Computed values

Task: estimate the RPBE//rev-vdW-DF2 result for the reaction CH3CH2C(O)CHCCCH* → CH2CH2C(O)CHCCCH* + H* on Ir(100).
Answer: intrinsic activation energy of the surface step, from the adsorbed reactant 0.66 eV

Q: What does hybrid DFT (HSE06) give for an Al vacancy near the interface of SiO2 on the polar faces of Al0.25Ga0.75N (1.4 Å into the Al0.25Ga0.75N from interface 2, the N face, (000-1), of Al0.25Ga0.75N against SiO2, at a site bonded to 4 N) (remark: one site in one model; this method missed its lab check)?
A: The A_iso(14N) of the atom with the highest spin population, q = -2 is 38.5 MHz.

Q: What does DFT (r2SCAN) give for ZrN (Fm-3m) (in tension along [210], other stresses relaxed)?
A: The volumetric strain at a tensile strain of 1% is 0.5 %, the volumetric strain at a tensile strain of 2.5% is 1.3 %, the volumetric strain at a tensile strain of 5% is 2.6 %, the volumetric strain at a tensile strain of 7.5% is 3.9 %, the volumetric strain at a tensile strain of 10% is 5.3 % and the volumetric strain at a tensile strain of 12.5% is 6.7 %.

Task: estimate the r²SCAN+rVV10 result for the reaction Ga-O + NH3 → Ga-NH2 + H-O of one molecule with one Ga-O bond in amorphous Ga2O3 (at one 2.01 Å bond picked as typical, with the attacked Ga bonded to 6 O, and the leaving O to 3 Ga at angles of 112° and 136° to the bond, before the molecule comes) (remark: a learned potential made the glass).
Answer: q_Bader(attacked Ga) 2.02 e and atoms-in-molecules (AIM) net charge of the leaving oxygen -1.30 e

Task: estimate the r²SCAN+rVV10 result for an O atom (bonded to 2 Si of the surface) of reacted N2O (split into N2 (with no bond to the surface) and O (on Si)) on hydrogen-passivated Si(110) surface with one H per outermost Si atom (coverage 0.80 per nm²) (remark: other products may be lower).
Answer: distance from adsorbate O to the bonded surface Si atom 1.64 Å and vertical distance above the highest heavy atom of the adsorbate-free surface 0.8 Å

Q: What does DFT (r2SCAN) give for Ni substituting for Al at the (112)[1-10] symmetric tilt grain boundary in θ-CuAl2 (substituting on the most open Al site, one solute atom per 0.83 nm²) (remark: not checked against measurements)?
A: The segregation energy E_seg (zero: solute substituting in bulk CuAl₂, negative: bound) is -0.36 eV.

Task: estimate the r²SCAN ΔSCF on r²SCAN+rVV10 geometries result for an O atom (in a molecule with no bond to the surface; bonded to C; accepting 2 H bonds from O) of intact adsorbed HCHO on amorphous SiO₂ with 4.1 OH groups/nm² (coverage 0.69 per nm²) (remark: its lab check passed, but had no case like this; one small patch, and a learned potential made the glass; the surface is metastable, as it has a lower form; at best metastable, as a reacted form is lower; less sure, as electrons probably drifted into a level that the hole pulls down).
Answer: binding energy Eb of the oxygen 1s level with respect to the vacuum level of the surface without adsorbates (calibrated to one measured line) 539.59 eV, EB(O 1s) − EB(substrate O 1s) 1.39 eV and final-state component of the O 1s CLS (referenced to the substrate line) 0.19 eV

Q: What does r²SCAN+rVV10 give for a Cl atom (bonded to Mo, and to Ge of the surface; one of 4 alike) of intact adsorbed MoOCl4 on bare Ge(100) in the p(2×2) buckled-dimer reconstruction (coverage 0.78 per nm²) (remark: at best metastable, as a reacted form is lower)?
A: The length of the Cl–Mo bond is 2.46 Å, the distance from adsorbate Cl to the bonded surface Ge atom is 2.43 Å and the vertical distance above the highest heavy atom of the adsorbate-free surface is 1.3 Å.

Task: estimate the hybrid DFT (HSE06) result for a defect pair of Zr-site Y and a vacant O site (Y_Zr–Vac_O) in ordered Hf₀.₅Zr₀.₅O₂ (Pc, #7) (polar orthorhombic phase, Hf and Zr in alternate (001) planes, charge +2, spin 1/2, on the O site with 1 Hf and 2 Zr at a mean 2.11 Å, about C1 symmetry, nucleus: O with 2 Hf at 2.03 to 2.19 Å and 1 Zr at 2.15 Å, 4.97 Å from the atom with the most spin).
Answer: ¹⁷O A_iso -3.51 MHz, axial component of the ¹⁷O hyperfine tensor, (A∥ − A_iso)/2 -3.69 MHz, quadrupolar coupling constant χ of oxygen-17 1.68 MHz, EFG asymmetry parameter η 0.39, atomic spin population (Voronoi partitioning) 0.020 electrons and spin-up minus spin-down s occupation in the atom's PAW sphere 0.001 electrons

Task: estimate the r²SCAN ΔSCF on r²SCAN+rVV10 geometries result for a C atom (in CH3; bonded to 3 H, and to 3 Co of the surface) of the adsorbed product of the step NMe2* → NMe* + CH3* (earlier: NMe2 is adsorbed alone) on Co(0001) (clean surface) (coverage 1.19 per nm²) (remark: not checked against measurements; the product may have lower forms).
Answer: core-level C 1s binding-energy shift (relative to C bonded to 3 H and N in gaseous HNMe2, after adding the adsorbate-free surface's work function) -2.58 eV, initial-state part of the C 1s shift (relative to C bonded to 3 H and N in gaseous HNMe2, after adding the adsorbate-free surface's work function) 1.14 eV and final-state (screening) part of the C 1s shift (relative to C bonded to 3 H and N in gaseous HNMe2, after adding the adsorbate-free surface's work function) -3.72 eV

Q: What does HSE06-D3(BJ)//r²SCAN+rVV10 give for the reaction SiH2(g) + Cl* → SiH2Cl* (insertion in a surface bond) at a surface Sn atom next to Ge on chlorine-covered germanium (001) 2×1 surface (2.56 nm² cell) (remark: not checked against measurements; a lower path may exist)?
A: The activation energy from the adsorbed state is 0.17 eV and the activation energy for the back reaction is 1.64 eV.

Task: estimate the PW6B95-D3(BJ)//ωB97X-D3(BJ) result for the gas-phase proton-transfer reaction SiH₂Cl₂ + HBr → SiH₂BrCl + HCl (remark: the same calculation in ωB97M-V missed its lab check on activation energies).
Answer: 298 K activation enthalpy for the singlet channel measured from the separated-reactant asymptote 135.5 kJ/mol

Q: What does r²SCAN+rVV10 give for Ho-doped, O-deficient tetragonal HfO₂ (P42/nmc) with Ho on 6.25% of cation sites and compensating vacancies on 1.56% of O sites (stress-free, one quasi-random Hf30Ho2O63 cell) (remark: not checked against measurements)?
A: The B_VRH is 204 GPa and the isotropic aggregate shear modulus, (GV + GR)/2 is 64 GPa.

Q: What does HSE06 on r²SCAN geometries give for an O atom (bonded to 2 Ga and 1 Zn at 1.83 to 2.03 Å) (the lower in coupling of 2 such) in amorphous Ga-Zn-O with Ga:Zn = 1:2 (defect-free, quenched sample 6) (remark: such values missed their lab check; a learned potential made the glass)?
A: The ¹⁷O NMR quadrupolar coupling parameter C_Q is 5.91 MHz.

Q: What does RPBE//rev-vdW-DF2 give for HF* → F* + H* on F-precovered Rh(111) (11.9 F atoms/nm²) (1.01 nm² cell) (remark: the barrier may be too high, as the path starts above the reactants' lowest state; a lower path, on which other bonds change too, may exist; only an estimate, as no saddle converged)?
A: The reverse Ea relative to isolated adsorbed products is 0.16 eV and the apparent activation barrier, referenced to the gas-phase reactant is 2.80 eV.

Q: What does rev-vdW-DF2 give for an ordered monolayer of the phosphonic acid C8H19O3P (R-PO(OH)2 → RPO3H* + ½ H2, R = octyl) on unmodified titanium (0001) (3.37 molecules per nm², 1 per cell) (remark: r2SCAN+rVV10's magnetism here may be an artefact; a packing that reacted further is lower, so the layer may not last; without spin, though the layer may be magnetic)?
A: The number of gauche defects in the tails is 0 per cell, the average number of bonds to the surface is 4 per molecule and the average O–Ti bond length (molecule–surface) is 2.20 Å.

Q: What does PBE0-D3(BJ)/SMD//B3LYP-D4 give for aqueous-phase scission of the cadmium–sulfur bond in Cd(OH)(H₂O)₂-SH (a molecular model for CdS) by H₃PO₄ (3 further explicit waters, etchant at 1 mol/L, direct path with no adduct) (remark: this method missed its lab check; the change with temperature is unreliable; the metal has fewer neighbors than in many solids, so may react far more easily than its film; the metal may hold too few waters; ωB97M-V's barriers on metals are below measured ones)?
A: The log10 of the Eyring rate constant per bond (s⁻¹) at 80 °C and 1 M etchant is 4.3 and the log10 of the Eyring rate constant per bond (s⁻¹) at 160 °C and 1 M etchant is 6.2.

Q: What does rev-vdW-DF2 give for the reaction CoCp(CO)2* → Co(cyclo[CCHCHCHCH])(CO)2* + H* on Co/Si-terminated CoSi(100) precovered with 1.9 (Cp) per nm² (1.56 nm² cell) (remark: this method missed its lab check on clean surfaces' barriers; an adsorbed state may be short-lived)?
A: The intrinsic activation energy of the surface step, from the adsorbed reactant is 0.32 eV.

Q: What does DD-r²SCAN give for a defect pair of N-site S and a H interstitial defect (S_N–Hᵢ) in gallium mononitride (net spin 1 μB at charge +1 and 0 μB at charge 0, in a metastable form at charge +1) (remark: one charge is never the lowest (negative U); the pair isn't bound at some charges; such values missed their lab check)?
A: The emission linewidth at 0 K for electron capture by the +1 charge state is 0.59 eV and the FWHM at 0 K of the luminescence from hole capture by a centre of charge 0 is 0.44 eV.

Task: estimate the DFT (r2SCAN) result for a defect pair of Al-site Ca and a H interstitial defect (Ca_Al–Hᵢ) in aluminium nitride (charge +1, C1 symmetry, atom: the defect's H, with 1 N as neighbours).
Answer: maximum eigenvalue of the atom's 3×3 on-site Hessian block (all other atoms frozen) 38.8 eV/Å², intermediate principal value of the onsite force-constant tensor Φii (all other atoms clamped) 3.84 eV/Å², smallest eigenvalue of the on-site force-constant matrix with all other atoms held fixed 3.41 eV/Å² and decrease in harmonic zero-point energy on replacing hydrogen with deuterium 92 meV

Q: What does harmonic transition-state theory on rev-vdW-DF2 give for the reaction Al(C2H5)3* → Al(C2H5)2* + C2H5* on Al-terminated γ-TiAl(110) precovered with 17.5 F per nm² (1.37 nm² cell) (remark: this method missed its lab check on clean surfaces' barriers; the layer has a lower arrangement that the search missed; the barrier may be too high, as the path starts above the reactants' lowest state; the surface itself rearranges; the search may have missed a lower arrangement of the layer; may include a further rebuilding of the surface; any barrier to entering the layer is left out; may be too fast, as any rise to the separated fragments isn't counted)?
A: The log10 of the reactive uptake coefficient at 300 °C, excluding site blocking by the layer is -4.4.

Task: estimate the DFT (PBEsol) result for the band of the antisymmetric Ru-C stretch of CH bonded to two C and Ru (one mode per cell) at the reacting site after the step O-H* + Ru(EtCp)(dmpd) → O-Ru(EtCp)* + Hdmpd (dmpd = 2,4-dimethylpentadienyl) on hydroxyl-terminated monoclinic HfO₂(1̄11) with 2.3 terminal and 2.3 bridged OH per nm² (1.3 nm² cell) (remark: such values missed their lab check in r2SCAN+rVV10; the product may have lower forms).
Answer: harmonic vibrational wavenumber ν̃ 472 1/cm

Q: What does hybrid DFT (HSE06) give for Al-site Au (Au_Al) in sapphire (aluminum(III) oxide) (charge 0, spin 1, about C3 symmetry, nucleus: Al with 6 O at 1.86 to 2.00 Å, 2.74 Å from the atom with the most spin)?
A: The ²⁷Al quadrupolar coupling constant is 3.62 MHz, the EFG asymmetry parameter η is 0.00, the atomic spin population (Voronoi partitioning) is -0.004 electrons, the spin-up minus spin-down s occupation in the atom's PAW sphere is -0.001 electrons, the PAW-sphere p spin population of the atom is -0.002 electrons and the integrated d spin density inside the atomic PAW sphere is -0.001 electrons.

Task: estimate the r²SCAN+rVV10//rev-vdW-DF2 result for W(CO)₃/W(110) (remark: the same calculation in rev-vdW-DF2 missed its lab check).
Answer: ΔE_form (ref. W(s), CH₄(g), H₂O(g), H₂(g)) 2.93 eV